Calculated properties

At the HSE06 level, Zr incorporated on the Si sublattice paired with As incorporated on the Si sublattice (Zr$_{\mathrm{Si}}$–As$_{\mathrm{Si}}$) in low quartz (silica) (charge 0, spin 1/2, about C1 symmetry, nucleus: O with 1 As at 1.72 Å and 1 Zr at 1.98 Å, 1.72 Å from the atom with the most spin) (remark: this charge is never the stable one) shows a principal ¹⁷O hyperfine value (smallest in size) of -0.42 MHz, a principal ¹⁷O hyperfine value (middle in size) of -0.72 MHz, a principal ¹⁷O hyperfine value (largest in size) of -16.8 MHz and a core-polarization part of the isotropic ¹⁷O hyperfine coupling of 3.50 MHz.
At the HSE06 level, a F interstitial paired with Ti incorporated on the Hf sublattice (F$_{\mathrm{i}}$–Ti$_{\mathrm{Hf}}$) in monoclinic hafnia (charge -2, spin 1/2, about C1 symmetry, nucleus: O with 1 Ti at 1.99 Å and 2 Hf at 2.01 to 2.02 Å, 1.99 Å from the atom with the most spin) shows a principal ¹⁷O hyperfine value (smallest in size) of 0.55 MHz, a principal ¹⁷O hyperfine value (middle in size) of 6.30 MHz, a principal ¹⁷O hyperfine value (largest in size) of 7.62 MHz and a core-polarization part of the isotropic ¹⁷O hyperfine coupling of 0.06 MHz.
At the HSE06 level, Cl on O's site next to Zr on Al's site in alpha-Al2O3 [R-3c] (charge +1, spin 1/2, about C1 symmetry, nucleus: O with 3 Al at 1.85 to 2.04 Å and 1 Zr at 2.20 Å, 2.2 Å from the atom with the most spin) shows a principal ¹⁷O hyperfine value (smallest in size) of 0.48 MHz, a principal ¹⁷O hyperfine value (middle in size) of 0.96 MHz, a principal ¹⁷O hyperfine value (largest in size) of -9.30 MHz and a core-polarization part of the isotropic ¹⁷O hyperfine coupling of 1.47 MHz.
At the HSE06 level, a H interstitial paired with Sc incorporated on the Zr sublattice (H$_{\mathrm{i}}$–Sc$_{\mathrm{Zr}}$) in baddeleyite (zirconium dioxide) (charge -1, spin 1/2, about C1 symmetry, nucleus: O with 4 Zr at 2.14 to 2.29 Å, 2.21 Å from the atom with the most spin) (remark: this charge is never the stable one) shows a principal ¹⁷O hyperfine value (smallest in size) of 6.01 MHz, a principal ¹⁷O hyperfine value (middle in size) of 8.40 MHz, a principal ¹⁷O hyperfine value (largest in size) of -11.5 MHz and a core-polarization part of the isotropic ¹⁷O hyperfine coupling of 2.96 MHz.